Computed values

PBEsol run on Ga3AlP4 (P3m1), +2% uniaxial strain along [0001] finished: lowest optical phonon at the zone centre (negative if imaginary) = 63.43 cm⁻¹, mean electronic relative permittivity = 10.00, long-wavelength refractive index (mean over directions) = 3.163
PET-MAD-S 1.6 (machine-learned potential) run on MoW2TaSi8 (P2/m, No. 10) finished: lowest optical phonon at the zone centre (negative if imaginary) = 135.5 cm⁻¹
PET-OMat-S (machine-learned potential) run on Al3CuCo2W2 (Pmmm, No. 47) (remark: doubtful: it relaxed to a cell whose proportions differ from the given one's by over 8%) finished: lowest optical phonon at the zone centre (negative if imaginary) = 75.49 cm⁻¹
PBEsol run on ordered Sc0.4In0.4Al0.2N (Cm, No. 8) finished: lowest optical phonon at the zone centre (negative if imaginary) = 119.9 cm⁻¹, mean electronic relative permittivity = 8.587, long-wavelength refractive index (mean over directions) = 2.930
SevenNet-0 (machine-learned potential) run on CuCdPdSr (F-43m, No. 216) finished: lowest optical phonon at the zone centre (negative if imaginary) = 16.72 cm⁻¹
PET-OMat-S (machine-learned potential) run on Zr2Nb2MoC5 (R-3m) finished: lowest optical phonon at the zone centre (negative if imaginary) = 70.99 cm⁻¹
PET-MAD-S 1.6+D3(BJ) (machine-learned potential) run on Sc4GaN5 (I4/mmm), on the lattice of Sc4InN5 finished: lowest optical phonon at the zone centre (negative if imaginary) = -88.51 cm⁻¹
PBE run on MgBaSeTe (R3m, No. 160) finished: lowest optical phonon at the zone centre (negative if imaginary) = 69.75 cm⁻¹
r2SCAN run on Sc2Ca2CAs2 (P-6m2, No. 187) finished: lowest optical phonon at the zone centre (negative if imaginary) = 76.41 cm⁻¹
PBEsol run on NaGe2 (P-3m1) finished: lowest optical phonon at the zone centre (negative if imaginary) = 109.7 cm⁻¹
GFN1-xTB (tight binding) run on Ge11Si (P3m1, No. 156) finished: lowest optical phonon at the zone centre (negative if imaginary) = 34.32 cm⁻¹
LDA run on TeSe (P3_221, No. 154), under biaxial strain of +0.8% in the (0001) plane finished: lowest optical phonon at the zone centre (negative if imaginary) = 44.13 cm⁻¹